Calculated properties

At the r2SCAN + spin-orbit coupling level, electrons in Tl2HgSiSe4 (I-42m) (remark: The undoped crystal's own electrons and holes change the coefficient by 10 μV/K or more up to 10¹⁸ per cm³ at 900 K, and the second set's often at heavier doping and lower temperature too. Those values hang on the gap, and on giving electrons and holes the same relaxation time. r2SCAN usually makes a gap too narrow. HSE06 gives these bands a gap of 1.10 eV) shows a Seebeck coefficient at 900 K and a carrier concentration of 1e+18 cm⁻³ of -525 uV/K, a Seebeck coefficient at 900 K and a carrier concentration of 1e+19 cm⁻³ of -400 uV/K, a Seebeck coefficient at 900 K and a carrier concentration of 1e+20 cm⁻³ of -213 uV/K and a Seebeck coefficient at 900 K and a carrier concentration of 1e+21 cm⁻³ of -66 uV/K.

According to HSE06 + spin-orbit coupling, electrons in Sc2SnTe4 (C2/m) has a Seebeck coefficient at 900 K and a carrier concentration of 1e+18 cm⁻³ of -72 uV/K, a Seebeck coefficient at 900 K and a carrier concentration of 1e+19 cm⁻³ of -171 uV/K, a Seebeck coefficient at 900 K and a carrier concentration of 1e+20 cm⁻³ of -246 uV/K and a Seebeck coefficient at 900 K and a carrier concentration of 1e+21 cm⁻³ of -96 uV/K.

At the HSE06 + spin-orbit coupling level, holes in BaBiVO5 (P-1, no. 2) shows a Seebeck coefficient at 900 K and a carrier concentration of 1e+18 cm⁻³ of 740 uV/K, a Seebeck coefficient at 900 K and a carrier concentration of 1e+19 cm⁻³ of 541 uV/K, a Seebeck coefficient at 900 K and a carrier concentration of 1e+20 cm⁻³ of 343 uV/K and a Seebeck coefficient at 900 K and a carrier concentration of 1e+21 cm⁻³ of 148 uV/K.

According to r2SCAN + spin-orbit coupling, holes in LaYO3 (P2_1/m, no. 11) has a Seebeck coefficient at 900 K and a carrier concentration of 1e+18 cm⁻³ of 831 uV/K, a Seebeck coefficient at 900 K and a carrier concentration of 1e+19 cm⁻³ of 632 uV/K, a Seebeck coefficient at 900 K and a carrier concentration of 1e+20 cm⁻³ of 434 uV/K and a Seebeck coefficient at 900 K and a carrier concentration of 1e+21 cm⁻³ of 236 uV/K.

According to r2SCAN + spin-orbit coupling, electrons in ordered HfSe1.5S0.5 (P-3m1, no. 164) (remark: The undoped crystal's own electrons and holes change the coefficient by 10 μV/K or more up to 10¹⁸ per cm³ at 600 K and up to 10¹⁹ at 900 K, and the second set's often at heavier doping and lower temperature too. Those values hang on the gap, and on giving electrons and holes the same relaxation time. r2SCAN usually makes a gap too narrow. HSE06 gives these bands a gap of 1.05 eV) has a Seebeck coefficient at 900 K and a carrier concentration of 1e+18 cm⁻³ of -87 uV/K, a Seebeck coefficient at 900 K and a carrier concentration of 1e+19 cm⁻³ of -461 uV/K, a Seebeck coefficient at 900 K and a carrier concentration of 1e+20 cm⁻³ of -323 uV/K and a Seebeck coefficient at 900 K and a carrier concentration of 1e+21 cm⁻³ of -158 uV/K.

According to HSE06 + spin-orbit coupling, electrons in Hf3Pd4As4 (Pm, no. 6) has a Seebeck coefficient at 900 K and a carrier concentration of 1e+18 cm⁻³ of 0 uV/K, a Seebeck coefficient at 900 K and a carrier concentration of 1e+19 cm⁻³ of -1 uV/K, a Seebeck coefficient at 900 K and a carrier concentration of 1e+20 cm⁻³ of -8 uV/K and a Seebeck coefficient at 900 K and a carrier concentration of 1e+21 cm⁻³ of -37 uV/K.

At the r2SCAN + spin-orbit coupling level, holes in In2GeTe (I-42d, no. 122) (remark: The undoped crystal's own electrons and holes change the coefficient by 10 μV/K or more up to 10¹⁸ per cm³ at 300 K, up to 10¹⁹ at 600 K and up to 10¹⁹ at 900 K, and the second set's often at heavier doping and lower temperature too. Those values, of which some even have their sign reversed, hang on the gap, and on giving electrons and holes the same relaxation time. r2SCAN usually makes a gap too narrow. HSE06 gives these bands a gap of 0.36 eV) shows a Seebeck coefficient at 900 K and a carrier concentration of 1e+18 cm⁻³ of -70 uV/K, a Seebeck coefficient at 900 K and a carrier concentration of 1e+19 cm⁻³ of 134 uV/K, a Seebeck coefficient at 900 K and a carrier concentration of 1e+20 cm⁻³ of 233 uV/K and a Seebeck coefficient at 900 K and a carrier concentration of 1e+21 cm⁻³ of 101 uV/K.

At the HSE06 + spin-orbit coupling level, electrons in BaAl2O(BO3)2 (R32, no. 155) shows a Seebeck coefficient at 900 K and a carrier concentration of 1e+18 cm⁻³ of -557 uV/K, a Seebeck coefficient at 900 K and a carrier concentration of 1e+19 cm⁻³ of -360 uV/K and a Seebeck coefficient at 900 K and a carrier concentration of 1e+20 cm⁻³ of -174 uV/K.

According to HSE06 + spin-orbit coupling, holes in RhSbSe (P213) has a Seebeck coefficient at 900 K and a carrier concentration of 1e+18 cm⁻³ of 658 uV/K, a Seebeck coefficient at 900 K and a carrier concentration of 1e+19 cm⁻³ of 505 uV/K, a Seebeck coefficient at 900 K and a carrier concentration of 1e+20 cm⁻³ of 311 uV/K and a Seebeck coefficient at 900 K and a carrier concentration of 1e+21 cm⁻³ of 134 uV/K.

At the HSE06 + spin-orbit coupling level, holes in CaLa2B10O19 (C2) (remark: The holes are so heavy that they may hop rather than move in bands, which the calculation assumes) shows a Seebeck coefficient at 900 K and a carrier concentration of 1e+18 cm⁻³ of 865 uV/K, a Seebeck coefficient at 900 K and a carrier concentration of 1e+19 cm⁻³ of 666 uV/K, a Seebeck coefficient at 900 K and a carrier concentration of 1e+20 cm⁻³ of 468 uV/K and a Seebeck coefficient at 900 K and a carrier concentration of 1e+21 cm⁻³ of 272 uV/K.

At the r2SCAN + spin-orbit coupling level, electrons in CuInHfS4 (Imma) (remark: The undoped crystal's own electrons and holes change the coefficient by 10 μV/K or more up to 10¹⁸ per cm³ at 600 K and up to 10¹⁹ at 900 K, and the second set's often at heavier doping and lower temperature too. Those values hang on the gap, and on giving electrons and holes the same relaxation time. r2SCAN usually makes a gap too narrow. HSE06 gives these bands a gap of 1.29 eV) shows a Seebeck coefficient at 900 K and a carrier concentration of 1e+18 cm⁻³ of -191 uV/K, a Seebeck coefficient at 900 K and a carrier concentration of 1e+19 cm⁻³ of -290 uV/K, a Seebeck coefficient at 900 K and a carrier concentration of 1e+20 cm⁻³ of -179 uV/K and a Seebeck coefficient at 900 K and a carrier concentration of 1e+21 cm⁻³ of -80 uV/K.

At the r2SCAN + spin-orbit coupling level, holes in BaSrGe (Pnma, no. 62) (remark: The undoped crystal's own electrons and holes change the coefficient by 10 μV/K or more up to 10¹⁸ per cm³ at 300 K, up to 10¹⁹ at 600 K and up to 10²⁰ at 900 K, and the second set's often at heavier doping and lower temperature too. Those values, of which some even have their sign reversed, hang on the gap, and on giving electrons and holes the same relaxation time. r2SCAN usually makes a gap too narrow. HSE06 gives these bands a gap of 0.36 eV) shows a Seebeck coefficient at 900 K and a carrier concentration of 1e+18 cm⁻³ of -43 uV/K, a Seebeck coefficient at 900 K and a carrier concentration of 1e+19 cm⁻³ of 36 uV/K, a Seebeck coefficient at 900 K and a carrier concentration of 1e+20 cm⁻³ of 178 uV/K and a Seebeck coefficient at 900 K and a carrier concentration of 1e+21 cm⁻³ of 91 uV/K.

At the HSE06 + spin-orbit coupling level, holes in GeP2Se6 (R3, no. 146) shows a Seebeck coefficient at 900 K and a carrier concentration of 1e+18 cm⁻³ of 360 uV/K, a Seebeck coefficient at 900 K and a carrier concentration of 1e+19 cm⁻³ of 603 uV/K, a Seebeck coefficient at 900 K and a carrier concentration of 1e+20 cm⁻³ of 412 uV/K and a Seebeck coefficient at 900 K and a carrier concentration of 1e+21 cm⁻³ of 218 uV/K.

At the HSE06 + spin-orbit coupling level, holes in CaCuSb (P63/mmc) shows a Seebeck coefficient at 900 K and a carrier concentration of 1e+18 cm⁻³ of 1 uV/K, a Seebeck coefficient at 900 K and a carrier concentration of 1e+19 cm⁻³ of 29 uV/K and a Seebeck coefficient at 900 K and a carrier concentration of 1e+20 cm⁻³ of 97 uV/K.

At the r2SCAN + spin-orbit coupling level, electrons in Ge(PO4)F (Pnma, no. 62) shows a Seebeck coefficient at 900 K and a carrier concentration of 1e+18 cm⁻³ of -553 uV/K, a Seebeck coefficient at 900 K and a carrier concentration of 1e+19 cm⁻³ of -356 uV/K and a Seebeck coefficient at 900 K and a carrier concentration of 1e+20 cm⁻³ of -172 uV/K.

At the r2SCAN + spin-orbit coupling level, electrons in Sc(H2PO4)3 (R3c) (remark: The electrons are so heavy that they may hop rather than move in bands, which the calculation assumes) shows a Seebeck coefficient at 900 K and a carrier concentration of 1e+18 cm⁻³ of -851 uV/K, a Seebeck coefficient at 900 K and a carrier concentration of 1e+19 cm⁻³ of -653 uV/K, a Seebeck coefficient at 900 K and a carrier concentration of 1e+20 cm⁻³ of -454 uV/K and a Seebeck coefficient at 900 K and a carrier concentration of 1e+21 cm⁻³ of -256 uV/K.

At the HSE06 + spin-orbit coupling level, holes in cubic antiperovskite Ca3AsN shows a Seebeck coefficient at 900 K and a carrier concentration of 1e+18 cm⁻³ of 581 uV/K, a Seebeck coefficient at 900 K and a carrier concentration of 1e+19 cm⁻³ of 385 uV/K, a Seebeck coefficient at 900 K and a carrier concentration of 1e+20 cm⁻³ of 206 uV/K and a Seebeck coefficient at 900 K and a carrier concentration of 1e+21 cm⁻³ of 83 uV/K.

According to HSE06 + spin-orbit coupling, electrons in ZnRh2O4 spinel has a Seebeck coefficient at 900 K and a carrier concentration of 1e+18 cm⁻³ of -722 uV/K, a Seebeck coefficient at 900 K and a carrier concentration of 1e+19 cm⁻³ of -524 uV/K, a Seebeck coefficient at 900 K and a carrier concentration of 1e+20 cm⁻³ of -328 uV/K and a Seebeck coefficient at 900 K and a carrier concentration of 1e+21 cm⁻³ of -147 uV/K.

At the r2SCAN + spin-orbit coupling level, electrons in LaAl3O6 (C2/c) shows a Seebeck coefficient at 900 K and a carrier concentration of 1e+18 cm⁻³ of -543 uV/K, a Seebeck coefficient at 900 K and a carrier concentration of 1e+19 cm⁻³ of -346 uV/K and a Seebeck coefficient at 900 K and a carrier concentration of 1e+20 cm⁻³ of -163 uV/K.

At the r2SCAN + spin-orbit coupling level, electrons in ordered ZnSn0.5Si0.5As2 (I-42m, no. 121) (remark: The undoped crystal's own electrons and holes change the coefficient by 10 μV/K or more up to 10¹⁸ per cm³ at 600 K and up to 10¹⁹ at 900 K, and the second set's often at heavier doping and lower temperature too. Those values hang on the gap, and on giving electrons and holes the same relaxation time. r2SCAN usually makes a gap too narrow. HSE06 gives these bands a gap of 0.69 eV) shows a Seebeck coefficient at 900 K and a carrier concentration of 1e+18 cm⁻³ of -132 uV/K, a Seebeck coefficient at 900 K and a carrier concentration of 1e+19 cm⁻³ of -226 uV/K and a Seebeck coefficient at 900 K and a carrier concentration of 1e+20 cm⁻³ of -143 uV/K.

At the r2SCAN + spin-orbit coupling level, holes in Sb2Te3 (C2/m) (remark: The undoped crystal's own electrons and holes change the coefficient by 10 μV/K or more up to 10¹⁹ per cm³ at 600 K and up to 10²⁰ at 900 K, and the second set's often at heavier doping and lower temperature too. Those values, of which some even have their sign reversed, hang on the gap, and on giving electrons and holes the same relaxation time. r2SCAN usually makes a gap too narrow. HSE06 gives these bands a gap of 0.38 eV) shows a Seebeck coefficient at 900 K and a carrier concentration of 1e+18 cm⁻³ of -36 uV/K, a Seebeck coefficient at 900 K and a carrier concentration of 1e+19 cm⁻³ of 38 uV/K, a Seebeck coefficient at 900 K and a carrier concentration of 1e+20 cm⁻³ of 212 uV/K and a Seebeck coefficient at 900 K and a carrier concentration of 1e+21 cm⁻³ of 97 uV/K.

According to r2SCAN + spin-orbit coupling, electrons in LuBi2O4Cl (P4/mmm, no. 123) has a Seebeck coefficient at 900 K and a carrier concentration of 1e+18 cm⁻³ of -493 uV/K, a Seebeck coefficient at 900 K and a carrier concentration of 1e+19 cm⁻³ of -298 uV/K and a Seebeck coefficient at 900 K and a carrier concentration of 1e+20 cm⁻³ of -126 uV/K.

According to r2SCAN + spin-orbit coupling, electrons in ZnGaAsS (R3m, no. 160) has a Seebeck coefficient at 900 K and a carrier concentration of 1e+18 cm⁻³ of -404 uV/K, a Seebeck coefficient at 900 K and a carrier concentration of 1e+19 cm⁻³ of -222 uV/K and a Seebeck coefficient at 900 K and a carrier concentration of 1e+20 cm⁻³ of -131 uV/K.

According to HSE06 + spin-orbit coupling, electrons in Ba6Te2Se3S (C2/m, no. 12) has a Seebeck coefficient at 900 K and a carrier concentration of 1e+18 cm⁻³ of -634 uV/K, a Seebeck coefficient at 900 K and a carrier concentration of 1e+19 cm⁻³ of -436 uV/K, a Seebeck coefficient at 900 K and a carrier concentration of 1e+20 cm⁻³ of -242 uV/K and a Seebeck coefficient at 900 K and a carrier concentration of 1e+21 cm⁻³ of -83 uV/K.